First-principles data

InBAlAs3 (Imm2, #44), (100) slab, d_slab = 7.6 Å; r2SCAN; specific surface energy: 0.61 J m-2
copper chromium disulfide (R3m, #160), (11-20) slab, d_slab = 6.9 Å; LDA (remark: doubtful: it includes the strain energy of another functional's geometry); specific surface energy: 0.89 J m-2
Hf2TiN3 (P-3m1, #164), (10-10) slab, d_slab = 5.4 Å; PBE (remark: doubtful: it includes the strain energy of another functional's geometry); specific surface energy: 2.66 J m-2
VW2Si6 (Fmmm), (001) surface, 20.4 Å film; RPBE (remark: doubtful: it includes the strain energy of another functional's geometry); specific surface energy: 2.14 J m-2
ScInAl2N4 (Imma, #74), (110) slab, d_slab = 10.8 Å; MACE-MPA-0 (machine-learned potential); specific surface energy: 0.85 J m-2
TiRuO4 (Cmmm, #65), (100) slab, d_slab = 6.5 Å; CHGNet 0.3.0 (machine-learned potential); specific surface energy: 0.55 J m-2
CoNiCu (I4mm, #107), (110) slab, d_slab = 3.5 Å; EAM (force field); specific surface energy: 1.86 J m-2
CoCu (P-3m1, #164), (10-10) slab, d_slab = 6.4 Å; PBEsol; specific surface energy: 2.18 J m-2
Cu2ZrP2 (P-3m1, #164), (0001) slab, d_slab = 12.2 Å; vdW-DF-C09 (remark: doubtful: it includes the strain energy of another functional's geometry); specific surface energy: 1.18 J m-2
gold (I4/mmm, #139), (100) slab, d_slab = 8.5 Å; RPBE (remark: doubtful: it includes the strain energy of another functional's geometry); specific surface energy: 0.61 J m-2; vs measured: Au (Fm-3m): mean surface energy = 1.4 J/m² (solid-vapor)
InGaAlN3 (P21, #4), (100) slab, d_slab = 9.8 Å; revPBE+D3(BJ) (remark: doubtful: it includes the strain energy of another functional's geometry); specific surface energy: 2.14 J m-2
monoclinic InGaO3, (100) slab, d_slab = 19.1 Å; LDA (remark: doubtful: it includes the strain energy of another functional's geometry); specific surface energy: 0.73 J m-2
HfTaC2 (P4/mmm, #123), (110) slab, d_slab = 4.5 Å; LDA; specific surface energy: 2.31 J m-2
NbMo (Cmmm, #65), (100) slab, d_slab = 6.5 Å; PBEsol (remark: doubtful: it includes the strain energy of another functional's geometry); specific surface energy: 3.46 J m-2
rock-salt lithium chloride, (110) slab, d_slab = 7.2 Å; PBE+D3(BJ) (remark: doubtful: it includes the strain energy of another functional's geometry); specific surface energy: 0.50 J m-2
TiNiGe (Pnma, #62), (100) slab, d_slab = 9.3 Å; PBEsol; specific surface energy: 2.53 J m-2
Ge3Si2C (Cm, #8), (010) slab, d_slab = 7.2 Å; PBE (remark: doubtful: it includes the strain energy of another functional's geometry); specific surface energy: 0.94 J m-2
RhCo4 (I4/m, #87), (110) slab, d_slab = 4.0 Å; PBEsol; specific surface energy: 2.94 J m-2
SiO2 (Cc), (010) surface, 13.1 Å film; MACE-MPA-0 (machine-learned potential); specific surface energy: 1.69 J m-2; vs measured: SiO2 (amorphous): mean surface energy = 0.259 J/m² (296 K, heat of solution)
PdNiGeSi (Pmn21, #31), (100) slab, d_slab = 5.1 Å; r2SCAN (remark: doubtful: it includes the strain energy of another functional's geometry); specific surface energy: 1.44 J m-2
GaAlP2 (P3m1, #156), (11-20) slab, d_slab = 7.7 Å; r2SCAN; specific surface energy: 0.87 J m-2
tin dioxide (P3121, #152), (10-10) slab, d_slab = 10.6 Å; PBEsol; specific surface energy: 0.12 J m-2
δ-NbNi3, (100) slab, d_slab = 4.3 Å; PBE; specific surface energy: 2.12 J m-2
Cd3S2Se (P-3m1), (11-20) surface, 5.8 Å film; PBEsol; specific surface energy: 0.77 J m-2